Calculated properties

* amorphous InGaZnO4 of low density (5.53 g/cm³), In atom (bonded to 5 O; 3.28 Å from the defect) at an O vacancy holding two H (charge 0; as two H on metals; the missing O was bonded to 3 In and 1 Ga; nearest metals Ga at 1.9 Å, In at 2.3 Å, In at 2.4 Å, In at 2.8 Å and In at 3.6 Å): LAK on r2SCAN geometries (remark: such values missed their lab check, which had only other elements; a learned potential made the glass; includes a lasting rearrangement of the glass) ¹¹⁵In quadrupole coupling C_Q (eQV_zz/h) 167 MHz